Simulation summary

According to r2SCAN with HSE06 band edges, a P$_{In}$ center in chalcopyrite InGaP$_{2}$ has a trap level E$_{t}$ − E$_{v}$ (2+/1+) of 0.75 eV, a trap depth E$_{c}$ − E$_{t}$ (2+/1+) of 1.21 eV, a trap level E$_{t}$ − E$_{v}$ (1+/0) of 1.10 eV, a trap depth E$_{c}$ − E$_{t}$ (1+/0) of 0.87 eV, a trap level E$_{t}$ − E$_{v}$ (0/1-) of 1.66 eV and a trap depth E$_{c}$ − E$_{t}$ (0/1-) of 0.30 eV.